Calculated properties

At the r²SCAN+rVV10 level, BaTe4Cl6 (space group No. 2) shows an avg. Bader vol. (Ba) of 28.0 Å³, an avg. Bader vol. (Te) of 31.5 Å³ and an avg. Bader vol. (Cl) of 32.6 Å³.
According to r2SCAN, Ti3ZnAl (space group No. 63) has a principal component of the electric field gradient at the zinc site of -5.74 ×10²¹ V/m², an asymmetry parameter η of the Zn EFG tensor of 0.03, an absolute value of the nuclear quadrupole coupling constant of zinc of 16.9 MHz, a maximum zinc nuclear quadrupole resonance (NQR) frequency of 5.08 MHz, a principal component of the electric field gradient at the aluminum site of -3.05 ×10²¹ V/m² and an asymmetry parameter η of the Al EFG tensor of 0.03.
According to r2SCAN, BaIrZn3 (space group No. 129) has an optical absorption per unit volume of a small spherical particle in water between 400 and 700 nm of 13 μm²/μm³ and an optical absorption per unit volume of a small spherical particle in water between 700 and 1350 nm of 18 μm²/μm³.
At the r2SCAN level, Sc3Ga (space group Immm) shows a real relative permittivity (n² − k²) at 633 nm of 0.95 and a dielectric loss factor ε″ at 633 nm wavelength of 19.